[DD-RSH-CAM with spin-orbit coupling] Ba₇Cd₂Zn₄Hf₄O₂₁ [C2/m]: calculated VBM–CBM gap = 3.62 eV
[r²SCAN] MgBeSi₂P₄ [I-4]: calculated VBM–CBM gap = 1.57 eV